Simulation summary

Calculations on CaZn2Ga in R-3m with DFT-HSE06 yield an E_form of -0.21 eV/atom. Calculations on BaF2Li2S2Sr in P4mm, tetragonal with DFT-PBEsol yield an E_form of -2.53 eV/atom. Calculations on RaCaScPO6 in F-43m with DFT-PBEsol yield an E_form of -2.83 eV/atom. With SCAN, we obtain for ordered Ga0.8Al0.2As in I-4, tetragonal an E_form of -0.43 eV/atom.